DFT results

According to PBEsol, the band of the symmetric As-H stretch of AsH2 bonded to Si (mixed with the Si-H stretch of SiH bonded to three Si; one mode per cell) at the reacting site after the step AsH3(g) → AsH2* + H* (at two bonded surface atoms (bare Si and bare Si)) on otherwise H-covered Si(110) (1.3 nm² cell) (remark: the product may have lower forms) has a harmonic frequency of 2091 cm^-1.